The reaction N-H* + Hf(NMe2)4 → N-Hf(NMe2)3* + HNMe2 (Hf(NMe2)4 = tetrakis(dimethylamido)hafnium) at a full inhibitor layer of pinacolborane (bound by HBpin + H* → BC6H12O2* + H2; 1.7 per nm²) on amorphous Si3N4, surface groups: 4.3 NH2/nm² + 4.3 NH/nm² (lateral cell area: 1.16 nm²) was studied in HSE06-D3(BJ)//r2SCAN+rVV10 (remark: not checked against measurements; its edge-sharing tetrahedra may be unusually reactive; one patch of a glass that a learned potential made; the slab has a lower form), where its transition-state level, with the zero of energy at the separated reactants equals 0.56 eV, its reaction barrier from the adsorbed state equals 1.45 eV, its transition-state energy difference between the inhibited and uninhibited surfaces (inhibited − uninhibited, each at its best site) equals 1.49 eV, its ΔE_rxn (separated reactants → adsorbed products) equals 0.46 eV and its reaction energy from the separated reactants to the separated products equals 0.96 eV.